DFT results

H2 on the 2×1 Si(100) surface, each dimer half OH- and half H-terminated, with the OH ends all on one side of the row, non-dissociative adsorption, θ = 0.85 nm⁻²
functional: ωB97M-V//r2SCAN+rVV10
remark: not checked against measurements
electronic adsorption energy ΔE_ads, exothermic negative: -0.09 eV